First-principles data

Task: estimate the GGA-PBEsol result for N substituting for C (site 3 of 3) in Hf3Nb2C5 (C2/m) (1 in 15) (remark: doubtful: it relaxed to a cell whose proportions differ from the given one's by over 8%).
Answer: density of electronic states g(E) within roughly 0.4 eV on either side of the Fermi level 0.281 states/eV per atom

Q: What does rSCAN give for Sb substituting for Sn in L12 LaSn3 (Pm-3m) (1 in 24)?
A: The density of electronic states g(E) within roughly 0.4 eV on either side of the Fermi level is 0.549 states/eV per atom.